{"compound": "intermetallic PdAu (100) surface", "space_group": "Pmma, No. 51", "system": "4.7 Å thick film", "method": "PBEsol", "density of electronic states g(E) within roughly 0.2 eV on either side of the Fermi level [states/eV per atom]": 0.956}
{"compound": "hafnium zirconium vanadium selenide (HfZrV₂Se₈)", "space_group": "C2/m, No. 12", "system": "nanosheet, thickness of 2 layers", "method": "rVV10", "density of electronic states g(E) within roughly 0.2 eV on either side of the Fermi level [states/eV per atom]": 0.488, "spin polarisation in the vicinity of the Fermi level [%]": 79.07, "largest atomic spin magnetic moment [Bohr magnetons]": 1.246}
{"compound": "intermetallic TaPt", "space_group": "P4/mmm, No. 123", "method": "optB86b-vdW", "density of electronic states g(E) within roughly 0.2 eV on either side of the Fermi level [states/eV per atom]": 0.559, "Fermi velocity averaged over the Fermi surface [10⁵ m/s]": 6.424}
{"compound": "intermetallic ZrAu₂Ga", "space_group": "Fm3̄m, No. 225", "method": "r2SCAN", "remark": "doubtful", "density of electronic states g(E) within roughly 0.2 eV on either side of the Fermi level [states/eV per atom]": 0.348, "Fermi velocity averaged over the Fermi surface [10⁵ m/s]": 7.523}
{"compound": "intermetallic Sc₃Ir₂Cu (100) surface", "space_group": "Cmmm, No. 65", "system": "9.1 Å thick film", "method": "PBEsol", "density of electronic states g(E) within roughly 0.2 eV on either side of the Fermi level [states/eV per atom]": 0.572}
{"compound": "scandium titanium tin oxide (Sc₂Ti₂Sn₂O)", "space_group": "I4/mmm, No. 139", "system": "(100)-oriented surface, 10.3 Å thick film", "method": "PBEsol", "density of electronic states g(E) within roughly 0.2 eV on either side of the Fermi level [states/eV per atom]": 1.063}
{"compound": "intermetallic Zr₄NbZn₅ (110) surface", "space_group": "P4/mmm, No. 123", "system": "7.1 Å thick film", "method": "HSE06", "density of electronic states g(E) within roughly 0.2 eV on either side of the Fermi level [states/eV per atom]": 0.749}
{"compound": "Sc₅SiTe₄ (100) surface", "space_group": "I4/m, No. 87", "system": "18.2 Å thick film", "method": "PBEsol", "density of electronic states g(E) within roughly 0.2 eV on either side of the Fermi level [states/eV per atom]": 0.535}